compound & space group & system & functional & volume [Å³ per atom] \\
\hline
trigonal Zn$_3$MgSe$_4$ & #156 & - & r2SCAN+D4 & 23 \\
Zr5Tl & Cmmm & - & PET-OMat-S (machine-learned potential) & 23 \\
rhombohedral Ga$_2$Al$_2$BP$_5$ & #160 & R3m ordered phase, 0% dissimilar pairs & r²SCAN & 19 \\
monoclinic SnGe & #4 & - & PBEsol & 25 \\
Sr2AgO2I & R-3m & - & WC & 24 \\
monoclinic Zn$_4$Mg$_3$Te$_7$ & #8 & - & PBEsol & 30 \\
cubic GaTi$_3$C & #221 & (001) in-plane biaxial strain of +3% & HSEsol+SOC & 14 \\
Co3Au3Sn2 & Pm & +2% uniaxial strain along [010] & PBEsol & 16 \\